Computed values

At the r2SCAN+rVV10 level, Ag<sub>2</sub>SO<sub>4</sub> (001)/GeSb<sub>2</sub>Te<sub>4</sub> (0001) shows a work of separation per unit area of 0.39 J/m², a minimum interfacial distance of 2.90 Å and an interfacial dipole energy of 1.05 eV.

At the a dielectric-dependent hybrid with spin–orbit coupling level, a NaTa<sub>0.75</sub>Sb<sub>0.25</sub>O<sub>3</sub>/KTa<sub>0.75</sub>Sb<sub>0.25</sub>O<sub>3</sub> heterostructure grown on KTa<sub>0.75</sub>Sb<sub>0.25</sub>O<sub>3</sub>(001) shows a valence band offset E<sub>v</sub>(NaTa<sub>0.75</sub>Sb<sub>0.25</sub>O<sub>3</sub>) − E<sub>v</sub>(KTa<sub>0.75</sub>Sb<sub>0.25</sub>O<sub>3</sub>) of 0.066 eV, a calculated band gap of NaTa<sub>0.75</sub>Sb<sub>0.25</sub>O<sub>3</sub> of 4.296 eV and a calculated band gap of KTa<sub>0.75</sub>Sb<sub>0.25</sub>O<sub>3</sub> of 4.124 eV.

At the r2SCAN with HSE06 band edges level, MoNi<sub>4</sub> in contact with AlGaN<sub>2</sub> (0001) (remark: this method failed its lab check) shows a Schottky barrier height for electrons of 2.12 eV and a Schottky barrier height for holes of 2.06 eV.

According to HSE06 with r2SCAN's spin-orbit shift, 1L-WSeTe/1L-MoTe<sub>2</sub> has a calculated band gap of MoTe<sub>2</sub> of 1.367 eV and a calculated band gap of WSeTe of 1.493 eV.

According to DFT-r2SCAN, Bi replacing Si at the interface between C49-TiSi<sub>2</sub>(021) and Si(110) (1.19×10¹⁴ cm⁻²) (remark: the contact is strongly strained; the reference site may not be converged; an idealized interface; this method failed its lab check) has a dopant segregation energy (interface minus Si bulk) of -1.60 eV, an E<sub>interface</sub> − E<sub>bulk</sub>(C49-TiSi<sub>2</sub>) of the dopant of -2.23 eV and a dopant partition energy in C49-TiSi<sub>2</sub> relative to the interior of silicon of 0.63 eV.

According to r2SCAN+rVV10 with HSE06 band edges, P63/mmc Co(10-11) on I-42m Cu2HgSiTe4(110) (remark: this method failed a lab check: a barrier's change between two metals on one substrate) has a Schottky barrier height for electrons of 0.27 eV and a Schottky barrier height for holes of 0.42 eV.

According to r2SCAN+rVV10 with HSE06 band edges, AlInP<sub>2</sub> (100) [zincblende (110)] with a KBiS<sub>2</sub> (10-14) overlayer has a valence band offset E<sub>v</sub>(KBiS<sub>2</sub>) − E<sub>v</sub>(AlInP<sub>2</sub>) of -0.79 eV.

According to DFT-HSE06, tetragonal GaInSb<sub>2</sub> (P-4m2) has a calculated band-gap energy with spin-orbit effects included of 0.12 eV. Experimentally, Ga0.5In0.5Sb (alloy, F-43m) has a band gap of 0.43 eV.

According to r2SCAN+rVV10, AgInTe<sub>2</sub> (001)/HfSe<sub>2</sub> (0001) has a work of separation per unit area of 0.14 J/m², a minimum interfacial distance of 3.59 Å and an interfacial dipole energy of -0.04 eV.

According to DFT-HSE06, Se in place of Ge or Si at the interface of NiSi0.5Ge0.5(10-1) on Si0.5Ge0.5(111) (1.88×10¹⁴ per cm²) (remark: an idealized interface; the same calculation in r2SCAN failed its lab check) has an n-type Schottky barrier Φ<sub>Bn</sub> of 0.39 eV and a barrier height for hole injection from the contact of 0.53 eV.

At the r2SCAN with HSE06 band edges level, VPt<sub>2</sub> in contact with Cd<sub>2</sub>SeTe (001) (remark: this method failed its lab check) shows a Schottky barrier height for electrons of 0.25 eV and a Schottky barrier height for holes of 0.84 eV.

According to DFT-r2SCAN, a GaN channel with a Sc<sub>0.6</sub>Ti<sub>0.4</sub>O<sub>1.7</sub> dielectric (remark: a learned potential made the glass) has a density ρ of the insulating film of 3.516 g/cm3 and an optical dielectric constant of the insulator of 4.293.

According to HSE06 with spin–orbit coupling, an In<sub>0.6875</sub>Al<sub>0.3125</sub>As<sub>0.875</sub>P<sub>0.125</sub>/In<sub>0.375</sub>Al<sub>0.625</sub>As heterostructure grown on InP(001) has a conduction band offset E<sub>c</sub>(In<sub>0.375</sub>Al<sub>0.625</sub>As) − E<sub>c</sub>(In<sub>0.6875</sub>Al<sub>0.3125</sub>As<sub>0.875</sub>P<sub>0.125</sub>) of 0.381 eV, a valence band offset E<sub>v</sub>(In<sub>0.6875</sub>Al<sub>0.3125</sub>As<sub>0.875</sub>P<sub>0.125</sub>) − E<sub>v</sub>(In<sub>0.375</sub>Al<sub>0.625</sub>As) of 0.118 eV, a calculated band gap of In<sub>0.6875</sub>Al<sub>0.3125</sub>As<sub>0.875</sub>P<sub>0.125</sub> of 1.113 eV and a calculated band gap of In<sub>0.375</sub>Al<sub>0.625</sub>As of 1.611 eV.

According to r2SCAN+rVV10, cubic CdS (100)/hexagonal MoTe<sub>2</sub> (0001) has a work of separation per unit area of 0.33 J/m², a minimum interfacial distance of 3.12 Å and an interfacial dipole energy of 0.45 eV.

According to DFT-r2SCAN, amorphous Lu2O3 on InGaSb2 (remark: a learned potential made the glass; this method failed its lab check) has a density ρ of the insulating film of 9.266 g/cm3 and an optical dielectric constant of the insulator of 3.665.

According to r2SCAN+rVV10, TaRu (111)/Sc<sub>2</sub>Si<sub>2</sub>O<sub>7</sub> (010) has a minimum interfacial distance of 1.98 Å and an interfacial dipole energy of 0.95 eV.

According to HSE06 with spin–orbit coupling, an AlAs<sub>0.1875</sub>P<sub>0.8125</sub>/In<sub>0.375</sub>Ga<sub>0.625</sub>As heterostructure grown on GaAs(001) has a conduction band offset E<sub>c</sub>(In<sub>0.375</sub>Ga<sub>0.625</sub>As) − E<sub>c</sub>(AlAs<sub>0.1875</sub>P<sub>0.8125</sub>) of -0.066 eV, a valence band offset E<sub>v</sub>(AlAs<sub>0.1875</sub>P<sub>0.8125</sub>) − E<sub>v</sub>(In<sub>0.375</sub>Ga<sub>0.625</sub>As) of -0.965 eV, a calculated band gap of AlAs<sub>0.1875</sub>P<sub>0.8125</sub> of 1.854 eV and a calculated band gap of In<sub>0.375</sub>Ga<sub>0.625</sub>As of 0.823 eV.

According to HSE06 with spin–orbit coupling, an AlAs/Al<sub>0.25</sub>Ga<sub>0.75</sub>As heterostructure grown on GaAs(001) has a conduction band offset E<sub>c</sub>(Al<sub>0.25</sub>Ga<sub>0.75</sub>As) − E<sub>c</sub>(AlAs) of 0.093 eV, a valence band offset E<sub>v</sub>(AlAs) − E<sub>v</sub>(Al<sub>0.25</sub>Ga<sub>0.75</sub>As) of -0.441 eV, a calculated band gap of AlAs of 1.971 eV and a calculated band gap of Al<sub>0.25</sub>Ga<sub>0.75</sub>As of 1.623 eV.

At the HSE06 with spin–orbit coupling level, Zn0.6875Cd0.3125S0.625Te0.375/Hg0.125Zn0.8125Cd0.0625S0.9375Te0.0625 on ZnSe(001) shows a conduction band offset E<sub>c</sub>(Hg<sub>0.125</sub>Zn<sub>0.8125</sub>Cd<sub>0.0625</sub>S<sub>0.9375</sub>Te<sub>0.0625</sub>) − E<sub>c</sub>(Zn<sub>0.6875</sub>Cd<sub>0.3125</sub>S<sub>0.625</sub>Te<sub>0.375</sub>) of -0.093 eV, a valence band offset E<sub>v</sub>(Zn<sub>0.6875</sub>Cd<sub>0.3125</sub>S<sub>0.625</sub>Te<sub>0.375</sub>) − E<sub>v</sub>(Hg<sub>0.125</sub>Zn<sub>0.8125</sub>Cd<sub>0.0625</sub>S<sub>0.9375</sub>Te<sub>0.0625</sub>) of 0.745 eV, a calculated band gap of Zn<sub>0.6875</sub>Cd<sub>0.3125</sub>S<sub>0.625</sub>Te<sub>0.375</sub> of 1.533 eV and a calculated band gap of Hg<sub>0.125</sub>Zn<sub>0.8125</sub>Cd<sub>0.0625</sub>S<sub>0.9375</sub>Te<sub>0.0625</sub> of 2.186 eV.

According to DFT-r2SCAN, Ru<sub>2</sub>Si in contact with Si (001), with Hf segregated at the interface has a specific interfacial energy of -0.50 J/m².

According to r2SCAN with HSE06 band edges, InP3 on diamond(111) (remark: this method failed its lab check) has a Schottky barrier height for electrons of 3.89 eV and a Schottky barrier height for holes of 1.41 eV.

According to DFT-r2SCAN, V in contact with AlGaN<sub>2</sub> (10-10) has a specific interfacial energy of 0.51 J/m².

According to HSE06 with spin–orbit coupling, In0.4375Ga0.5625As0.8125P0.1875/MgSe on InP(110) (remark: this method failed a lab check: barrier for electrons) has a conduction band offset E<sub>c</sub>(MgSe) − E<sub>c</sub>(In<sub>0.4375</sub>Ga<sub>0.5625</sub>As<sub>0.8125</sub>P<sub>0.1875</sub>) of 0.967 eV.

At the r2SCAN+rVV10 level, CdSnAs<sub>2</sub> (110)/InGaSb<sub>2</sub> (112) [zincblende (110)], fit 2 shows a work of separation per unit interface area of 1.25 J/m², a minimum distance across the interface of 2.46 Å and a dipole at the interface of 0.18 eV.

At the r2SCAN+rVV10 level, PtO<sub>2</sub> (110)/MgPdF<sub>6</sub> (21-3-2) shows a work of separation per unit area of 1.10 J/m², a minimum interfacial distance of 1.99 Å and an interfacial dipole energy of -0.88 eV.

According to r2SCAN+rVV10, Nb<sub>5</sub>Si<sub>3</sub> (110)/Ru<sub>2</sub>Si (010) has a work of separation per unit area of 4.69 J/m², a minimum interfacial distance of 2.35 Å and a Φ(Nb<sub>5</sub>Si<sub>3</sub>) − Φ(Ru<sub>2</sub>Si) of -0.86 eV.

According to r2SCAN+rVV10, single-layer SnSe<sub>2</sub>/Ca<sub>2</sub>N (remark: the sheet didn't stay whole) has an unrelaxed work of adhesion of 2.375 J/m², a vertical separation d<sub>z</sub> at the interface of 2.416 Å, a contact work function of 3.607 eV and a vacuum level with the sheet relative to that without it of 1.404 eV.

At the r2SCAN+rVV10 level, TiN (001) covered by Cd (0001) shows an interface separation energy of 0.98 J/m², an adhesion work (no more than twice the surface energy of the metal) of 0.92 J/m², an angle of contact of 0 degrees and a film–substrate separation of 2.90 Å.

According to r2SCAN+rVV10 with HSE06 band edges, TiSi<sub>2</sub> (010) [Cmcm]/Si<sub>2</sub>N<sub>2</sub>O (110) (remark: this method failed a lab check: a barrier's change between two metals on one substrate) has a Schottky barrier height for electrons of 3.32 eV and a Schottky barrier height for holes of 3.33 eV.

According to r2SCAN+rVV10, hexagonal MoS<sub>2</sub> (0001)/AgAlS<sub>2</sub> (101) has a work of separation per unit area of 0.31 J/m², a minimum interfacial distance of 2.72 Å and an interfacial dipole energy of -0.32 eV.

According to r2SCAN+rVV10, Mo<sub>2</sub>N (001)/Bi (01-12) has a work of separation per unit area of 1.69 J/m², a minimum interfacial distance of 2.93 Å and a Φ(Mo<sub>2</sub>N) − Φ(Bi) of -0.10 eV.

At the DFT-r2SCAN level, Pd<sub>3</sub>Pb in contact with ZnS (001) shows a specific interfacial energy of 1.11 J/m².